CsCl-type RuAl(110) / about 10 Å of melt-quenched Ta2N / CsCl-type RuAl(110) junction, the lowest in energy of 3 small samples, listed from the bottom up, close-packed rows parallel
functional: PBEsol + Landauer transport
remark: the same calculation in r2SCAN missed its lab check on sharp joins of pure metals; a learned potential made the glass; the film has at least partly crystallized
specific resistance (resistance × area): 4.14 fΩ m²
R̄: 85.0 %
ballistic Landauer conductance per unit area: 0.2052 ×10¹⁵ S/m²

AuPb₃ [I4̄2m, tetragonal], r2SCAN structure
functional: LAK + Boltzmann transport with a constant mean free path
remark: the same calculation in r2SCAN missed its lab check
apparent carrier concentration from the magnitude of the mean Hall coefficient at 295 K: 15.7 ×10²² cm⁻³
Hall mobility per nanometre of carrier mean free path (T = 295 K): 0.189 cm² V⁻¹ s⁻¹

C54 Si₂Ti, vanadium on the titanium site
functional: DFT-r2SCAN
remark: not checked against measurements
lowest eigenvalue of the elastic dipole tensor (positive for lattice expansion): -5.2 eV
second-largest principal component of the elastic dipole tensor (positive if the defect expands the lattice): -4.5 eV
elastic dipole tensor, max. principal value (> 0 for expansion): -3.9 eV

bare NiSi(010), in the setting Pnma, whose b is the shortest axis, surface Ni atom (bonded to 4 Si, and to O of the adsorbate; level with the adsorbate-free surface's top heavy atom) beside reacted O3 (split into O (on Si) and 2 × O (on Ni and Si)), coverage 0.89 per nm²
functional: PBEsol ΔSCF on r2SCAN+rVV10 geometries
remark: its lab check passed, but had no case like this; the thin slab distorts; the surface is metastable, as it has a lower form; its calibration, in a metal, may not carry over; other products may be lower
Ni 2p3/2 core-electron binding energy (CEBE) from EF on a scale anchored to one measured line: 852.53 eV

SiH(NMe2)3 adsorbed on bare α-Al2O3(0001), coverage 0.73 per nm², intact
functional: RPBE-D3//r2SCAN+rVV10
remark: not checked against measurements
adsorption energy, negative when adsorption is favourable: -2.23 eV

the third transition state in the aqueous cleavage of the Si-O bond of Si(NH2)3-OSiH3 (a cluster model of silicon oxynitride) by water (helped by H3PO4), 3 further explicit waters, etchant at 1 mol/L, associative path; at this point: 2 H transfers
functional: ωB97M-V/SMD//B3LYP-D4
WBI(Si–O_leaving): 0.61
IAO partial charge of the central Si: 1.79 e
IAO partial charge of the leaving oxygen atom: -1.03 e

reaction of HF₂⁻(aq) with the low-k SiOCH model cluster Si(CH₃)₂(OH)-OSi(OH)₃ that cleaves the Si–O bond, 3 further explicit waters, etchant at 1 mol/L, direct path with no adduct
functional: r2SCAN-D4/SMD//B3LYP-D4
remark: this method missed its lab check; a lower path may exist
Δ‡G at 25 °C (greatest increase from the reactants or any preceding local minimum): 87.1 kJ mol⁻¹
log₁₀(k_TST/s⁻¹) per bond (25 °C, [etchant] = 1 M): -2.5

polar Pca2₁ phase of Hf₀.₅Zr₀.₅O₂ with 6.25 cat.% Gd and compensating vacancies on 1.56% of O sites, clamped to the polar phase's (111) plane at +2% biaxial strain, in its own lowest orientation, one quasi-random Hf15Zr15Gd2O63 cell
functional: DFT-PBEsol
remark: not checked against measurements
min(apc, bpc, cpc): 5.097 Å
intermediate pseudocubic lattice constant: 5.120 Å
longest pseudocubic lattice constant: 5.298 Å